Calculated properties

Q: What does PBE+D3 give for alpha-Ga2O3(0001) (film thickness 4.5 Å)?
A: The ionization energy is 6.2 eV.

Task: estimate the PET-OMat-S (machine-learned potential) result for trigonal Y3C2Br (space group P-3m1, #164).
Answer: lowest optical phonon at the zone centre (negative if imaginary) 58.43 cm⁻¹

Q: What does LDA give for the (11-20) surface of KNaI2 (space group R-3m) (7.1 Å film)?
A: The surface energy is 0.3 J/m2.

Q: What does LDA give for the (10-10) surface of ZrN (space group P63/mmc) (11.0 Å film)?
A: The work function is 3.6 eV.
When ZrN (Fm-3m) is measured, the work function is 3.9 eV.

Q: What does WC give for rhombohedral FePd (space group R-3m, #166)?
A: The density of states within about 0.4 eV of the Fermi level is 0.976 states/eV per atom, the spin polarisation near the Fermi level is -66.24 % and the largest spin moment on one atom is 2.970 μB.
As measured, FePd (CuAu (L1_0) type, ordered, P4/mmm) has an ordered moment of 2.9 μB (for Fe, extrapolated to 0 K, neutron diffraction and magnetization).

Task: estimate the MACE-MPA-0 (machine-learned potential) result for monoclinic PbSnBa4O8 (space group P2/m, #10).
Answer: bulk modulus 79 GPa

Q: What does PBEsol give for delafossite CoPdO2(11-20) (film thickness 5.7 Å) (remark: doubtful: it includes the strain energy of another functional's geometry)?
A: The surface energy is 1.8 J/m2.

Q: What does r²SCAN give for hexagonal MoSiC2 (space group P6_3mc, #186)?
A: The lattice constant a is 3.108 Å and the lattice constant c is 11.13 Å.

Q: What does PBE give for monoclinic ordered Hg0.6Zn0.4Se0.2Te0.8(010) (space group Cm, #8) (film thickness 6.7 Å)?
A: The surface energy is 0.2 J/m2.

Task: estimate the optB88-vdW result for a Pb-on-Ga substitution (next to 3 P and 1 Sb) in rhombohedral ordered In0.5Ga0.5P0.25Sb0.75 (space group R3m, #160) (dopant: Pb, 25%).
Answer: density of states within about 0.4 eV of the Fermi level 0.178 states/eV per atom

Task: estimate the optB88-vdW result for orthorhombic ordered NbAs0.5P0.5(010) (space group Imm2, #44) (film thickness 6.8 Å).
Answer: surface energy 2.5 J/m2

Q: What does PBE+D3(BJ) give for a sheet of BiSbTe3 (space group C2/m) (2 layers)?
A: The ionization energy is 4.8 eV.

Q: What does WC give for an Al-on-Mg substitution (site 1 of 3) in monoclinic ordered Mg0.75Zn0.25O (space group Cm, #8) (biaxial ε∥ = -1.5% on (11-20), 8.33% Al)?
A: The computed widest gap near the Fermi level is 1.879 eV and the computed gap between filled and empty levels is 0.000 eV.

Q: What does PBE give for monoclinic TiGeSi(001) (space group P2/c, #13) (film thickness 6.1 Å)?
A: The surface energy is 1.6 J/m2.

Task: estimate the MACE-MPA-0 (machine-learned potential) result for tetragonal Y2PCl3 (space group P4/mmm, #123).
Answer: volume 28 Å³/atom

Q: What does PBEsol give for orthorhombic Al3CoTaTi(010) (space group Amm2, #38) (film thickness 3.8 Å)?
A: The surface energy is 1.8 J/m2.

Task: estimate the PBE+D3 result for orthorhombic ZnBe3O4(010) (space group Amm2, #38) (film thickness 6.8 Å).
Answer: electron affinity 3.8 eV

Task: estimate the PBE+D3(BJ) result for a neutral S vacancy in trigonal ordered InSe0.75S0.25 (space group P3m1, #156) (supercell of 32 atoms).
Answer: mean outward shift of the defect site's first shell of neighbours -0.249 Å and largest shift of a host atom 0.250 Å

Task: estimate the PBE result for a (10-10) film of AlCu (about 7 Å thick ({211} on the underlying cubic axes), with Ni for the outermost Cu).
Answer: density of states within about 0.2 eV of the Fermi level 0.354 states/eV per atom

Task: estimate the PBE result for orthorhombic Nb3AsP2(010) (space group Imm2, #44) (film thickness 5.1 Å).
Answer: density of states within about 0.2 eV of the Fermi level 0.917 states/eV per atom

Task: estimate the PET-OMat-S (machine-learned potential) result for monoclinic CoIrSi2(001) (space group P2_1, #4) (film thickness 9.2 Å).
Answer: surface energy 1.4 J/m2

Task: estimate the PET-OMat-S (machine-learned potential) result for tetragonal SnSSe (space group I4_1md, #109).
Answer: volume 26 Å³/atom

Task: estimate the PBE result for the (110) surface of B2 RhAl (space group Pm-3m) (10.6 Å film).
Answer: work function 4.8 eV

Task: estimate the LDA result for tetragonal Cd3F2Br4(100) (space group I4/mmm, #139) (film thickness 4.0 Å).
Answer: surface energy 0.3 J/m2